Computed values

| formula | symmetry | functional | result | experiment |
|---|---|---|---|---|
| rhombohedral ordered Sc0.5Al0.5N | R3m | r2SCAN+rVV10 | density 3.67 g/cm³; cohesive energy 6.02 eV/atom | - |
| InTeI | P21/c | optB86b-vdW | density 5.29 g/cm³; energy above competing phases -25 meV/atom | density 5.07 g/cm³ (monoclinic, experimental density, not X-ray) |
| tetragonal ReTa2B2 | P4/mbm | DFT-r2SCAN | density 15.89 g/cm³; energy above competing phases -37 meV/atom; cohesive energy 7.94 eV/atom; states at Fermi level 0.29 per eV per atom | - |
| rhombohedral Zn4SI6 | R3 | r2SCAN+rVV10 | density 5.01 g/cm³; energy above competing phases 21 meV/atom; cohesive energy 2.39 eV/atom | - |
| orthorhombic NiHfSi3 | Cmmm | DFT-r2SCAN | density 7.27 g/cm³; cohesive energy 5.54 eV/atom; states at Fermi level 0.177 per eV per atom | - |
| tetragonal TlS | I4/mcm | DFT-PBE | density 7.04 g/cm³; energy above competing phases 53 meV/atom; cohesive energy 2.74 eV/atom | density 7.61 g/cm³ (tetragonal) |
| orthorhombic MoW2Rb6O12 | Fddd | DFT-r2SCAN | density 4.22 g/cm³; energy above competing phases 12 meV/atom; cohesive energy 5.19 eV/atom | - |
| trigonal La2Br | P-3m1 | r2SCAN+rVV10 | density 5.40 g/cm³; cohesive energy 4.29 eV/atom; states at Fermi level 0.515 per eV per atom | - |